Computed values

- CaV2O6 (space group C2/c), (001) surface, 5.6 Å film: r2SCAN+D3(BJ) ionization potential 8.6 eV
- MgSn4Te5 (space group R-3m), (11-20) surface, 8.8 Å film: revTPSS ionization potential 4.8 eV
- Sb2SSeTe, neutral selenium-on-sulfur antisite defect (site 2 of 2) in a sheet, 20-atom host supercell: DFT-PBEsol ionization potential 5.1 eV
- CuNiO<sub>2</sub> (100) (space group C2/m, #12), t<sub>film</sub> = 4.8 Å: DFT-r2SCAN (remark: doubtful) ionization potential 5.1 eV
- Ac<sub>2</sub>SiBr<sub>2</sub> (space group P-3m1, #164), two-dimensional crystal, 2-layer: r2SCAN+D3(BJ) ionization potential 4.7 eV
- Pb<sub>4</sub>Cd<sub>2</sub>Se<sub>5</sub>Te (10-10) (space group P-3m1, #164), t<sub>film</sub> = 3.7 Å: TASK ionization potential 5.0 eV
- cadmium hexafluorozirconate (001) (space group Fm-3m, #225), t<sub>film</sub> = 8.4 Å: HSEsol ionization potential 11.5 eV
- Ba<sub>2</sub>GeO<sub>2</sub>Te<sub>2</sub> (110) (space group P2<sub>1</sub>/m, #11), t<sub>film</sub> = 9.3 Å: DFT-HSE06 ionization potential 3.5 eV